Calculations on Y2RuNiGe4 (space group Amm2) with r2SCAN meta-GGA yield a V/N of 18.4 A^3/atom. With r2SCAN meta-GGA, we obtain for TiCoN$_2$ (space group P3m1, no. 156) a theoretical band gap E$_g$ of 0.00 eV. Calculations on CdMg$_3$CsAs$_3$ (space group Pmm2, no. 25) with r2SCAN meta-GGA yield a theoretical band gap E$_g$ of 1.49 eV. With r2SCAN-L, we obtain for ZrNbSe$_2$Te$_2$ (space group Cm, no. 8) a density of electronic states g(E) within roughly 0.2 eV on either side of the Fermi level of 0.563 states/eV per atom. With DFT-LDA, we obtain for PdMnS$_2$ (space group R$\bar{3}$m, no. 166) a net magnetization of 0.47 μB/atom. Calculations on GaTlSSe (space group P3m1, no. 156) (uniaxial strain ε = +2.25% along [1$\bar{1}$00]) with LMBJ yield a theoretical direct band gap of 0.933 eV. With r2SCAN meta-GGA, we obtain for AgIn$_4$Ni (space group P4/mmm, no. 123) (biaxial ε$_∥$ = +1.5%, (001) plane) a density of electronic states g(E) within roughly 0.2 eV on either side of the Fermi level of 0.396 states/eV per atom. Calculations on BaOCl (space group C2/m, no. 12) with sX-LDA yield a theoretical band gap E$_g$ of 3.33 eV. With BEEF-vdW, we obtain for InScY$_2$N (space group P4/mmm, no. 123) a V/N of 21.0 A^3/atom. Calculations on PtWSe$_2$Te$_2$ (space group P$\bar{3}$m1, no. 164) with rVV10 (remark: doubtful: differences from other cells or methods may come from unequal k-meshes, smearings or other settings) yield a compression modulus of 43 GPa. With GGA-PBEsol, we obtain for Mn$_2$B$_3$ (space group Cmcm, no. 63) (without spin polarization) a V/N of 7.4 A^3/atom. Calculations on ZrNb3Pt8 (space group Immm) with SevenNet-l3i5 (machine-learned potential) yield a compression modulus of 217 GPa. Calculations on AgTlO2 (space group R-3m) with BLYP yield a compression modulus of 73 GPa. Calculations on Ga$_8$Mn$_3$Hf (space group P3m1, no. 156) with GGA-PBEsol yield a net magnetization of 0.80 μB/atom. Calculations on Bi$_2$Zr$_3$Sb (space group Cmcm, no. 63) (uniaxial strain ε = -4.5% along [010]) with GGA-PBEsol yield a V/N of 23.4 A^3/atom. With r2SCAN meta-GGA, we obtain for HfScN (space group P$\bar{6}$m2, no. 187) a V/N of 15.4 A^3/atom. With GGA-PBEsol, we obtain for CsSrH3 (space group Pm-3m) (+1% uniaxial strain along [001]) a V/N of 22.3 A^3/atom. With r2SCAN meta-GGA, we obtain for BeCdSi2As4 (space group I-4) a V/N of 21.4 A^3/atom. With SCAN, we obtain for ReFe2Al (space group F-43m) (remark: doubtful) a density of electronic states g(E) within roughly 0.2 eV on either side of the Fermi level of 0.991 states/eV per atom, an average Fermi velocity of 2.463 10⁵ m/s, a spin polarization near the Fermi level of 21.03 % and a largest atomic spin magnetic moment of 2.283 Bohr magnetons. Calculations on TaPb$_2$AlO$_6$ (space group I4/m, no. 87) (at a pressure of 6 GPa) with ωB97X yield a theoretical band gap E$_g$ of 9.10 eV. With GGA-PBEsol, we obtain for RuTlKF$_6$ (space group F$\bar{4}$3m, no. 216) a spin polarization near the Fermi level of -100 % and a largest atomic spin magnetic moment of 1.499 Bohr magnetons. Calculations on SnCd$_2$Pb$_2$S$_5$ (space group I4mm, no. 107) with r2SCAN meta-GGA yield a formation energy from the elements of -0.60 eV/atom. Calculations on AlNiTcTi (space group F$\bar{4}$3m, no. 216) (same cell size and shape as TiTcPtAl) with sX-LDA (remark: doubtful) yield a net magnetization of 0.00 μB/atom. With TASK, we obtain for Cu2CdHfSe4 (space group I-42m) a theoretical direct band gap of 1.489 eV.